* chalcopyrite CuInS2: AM05 computed energy separation between the highest filled and lowest empty states 0.079 eV, computed largest energy gap near the Fermi level 0.287 eV; vs experiment: band gap 1.5 eV (chalcopyrite)
* TiNbCAs (space group P-6m2): DFT (PBEsol) ΔHf -0.89 eV per atom
* V5Se4 (space group I4/m), Ru substituting for V (12-fold site), 1 in 15: DFT (PBEsol) a-axis lattice constant 9.204 Å, c lattice constant 3.267 Å, mean dopant–neighbour distance over the 12 closest atoms 2.675 Å, relative change in mean atomic volume 0.287 %
* hexagonal UPt3(0001) slab, 5.0 Å film: rVV10 WF 4.75 eV
* ZrTiSb2 (space group P2_1, No. 4): DFT (PBEsol) ΔHf -0.66 eV per atom
* CoAg2Al2 (space group Fmmm, No. 69): DFT (PBEsol) computed VBM–CBM gap 0.00 eV
* Hf2TiInN (space group P4/mmm, No. 123), neutral Ti on the In site, 30-atom cell, from the pure elements: r2SCAN+SOC defect formation energy -0.04 eV
* Ba6Os2N6O (space group R-3, No. 148): DFT (PBEsol) computed VBM–CBM gap 0.00 eV
* C40 VSi2 (space group P6422), (11-20) surface, 9.8 Å film: DFT (LDA) (remark: doubtful: it includes the strain energy of another functional's geometry) surface energy γ 2.60 J/m^2
* HgGa2Se2, (010)-cut slab, about 9 Å thick ({11-20} on the underlying hexagonal axes), with S for the outermost Se: hybrid DFT (HSE06) computed VBM–CBM gap 1.38 eV
* Hf2ZrTiTe8 (space group C2/m, No. 12), 2D form, 2 layers: DFT (LDA) DOS within ~0.2 eV of EF 0.304 states/eV per atom
* Al8P7As (space group Pm, No. 6): DFT (r2SCAN) a-axis lattice constant 6.739 Å, length of lattice vector b 3.893 Å, c lattice constant 12.90 Å